WC gives Ga$_{2}$PSb (P3m1) (at 3 GPa) an electronic DOS in a window of about ±0.2 eV centered on the Fermi energy of 0.055 states/eV per atom.